Calculated properties

Within PBEsol, trigonal TaSbCl (space group #156) (at 8 GPa) is found to have a density of states within about 0.2 eV of the Fermi level of 0.429 states/eV per atom and a mean Fermi velocity of 5.558 10⁵ m/s.

Within PBEsol, InAlPSb (space group Pmm2) (+2.4% uniaxial strain along [001]) is found to have a lattice constant a of 4.173 Å, a lattice constant b of 4.240 Å, a lattice constant c of 6.148 Å, a density of 4.497 g/cm³, a mean distance to the nearest neighbour of 2.528 Å and a shortest distance from Al to its first shell of neighbours of 2.441 Å.